Computed values

With r2SCAN+rVV10, we obtain for the cesium strontium europium antimonide Cs2SrEuSb2 in P-4m2 a magnitude of the Eu spin magnetic moment with spin-orbit coupling of 6.92 Bohr magnetons.
Calculations on V4O5F7 in P1 with r2SCAN+U yield a mh* along a of 2.3 mₑ.
Calculations on the lithium silver calcium fluoride Li4Ag3CaF12 in Im-3 with DFT (r2SCAN) yield a net spin moment of 0.15 μ_B/atom.
With r2SCAN+rVV10, we obtain for the Rb-Bi compound RbBi in P21/c a shear elastic modulus of 5.7 GPa, a Young's modulus of 14.9 GPa, a Poisson's ratio of 0.30, a theoretical density of 5.60 g/cc, a modulus of hydrostatic compression of 11.9 GPa and a universal anisotropy index A^U of 1.4.
With r2SCAN+rVV10, we obtain for Ba2(C2HO4)2(C2O4)·2H2O in P21/c a shear elastic modulus of 9.1 GPa, a Young's modulus of 25.0 GPa, a Poisson's ratio of 0.37, a theoretical density of 2.90 g/cc, a modulus of hydrostatic compression of 31.5 GPa and a universal anisotropy index A^U of 11.
Calculations on the protactinium sulfide PaS3 in P21/m with r2SCAN+rVV10 yield a calculated Eg of 0.00 eV.
With DFT (r2SCAN), we obtain for KSmHP3O10 in P-1 a C11 of 118 GPa, a C12 of 26.3 GPa, a C13 of 25.4 GPa, a C22 of 65.3 GPa, a C23 of 23.2 GPa and a C33 of 76.6 GPa.
With DFT (r2SCAN), we obtain for the Fe-Pd-Au compound Fe2Pd4Au3 in C2/m a Fe 3d partial density of states at the Fermi level per eV per Fe atom of 1.21, a Pd 4d partial density of states at the Fermi level per eV per Pd atom of 0.42 and an Au 5d partial density of states at the Fermi level per eV per Au atom of 0.12.
Calculations on Ba4Y2Cu5PdO14 in Fmmm with DFT (r2SCAN) yield an atomic volume of 13.4 Å³ per atom.
Calculations on Mg14CuGa in P-6m2 with DFT (r2SCAN) yield a mean net atomic charge of Cu from Bader analysis of -3.19 e and a mean net atomic charge of Ga from Bader analysis of -2.79 e.
Calculations on Y5Al2Se2 in Cmce with DFT (r2SCAN) yield an atomic volume of 25.1 Å³ per atom.
Calculations on KSrCrO4 in Pnma with hybrid DFT (HSE06) yield a largest sphere-integrated Cr moment magnitude of 0.76 Bohr magnetons.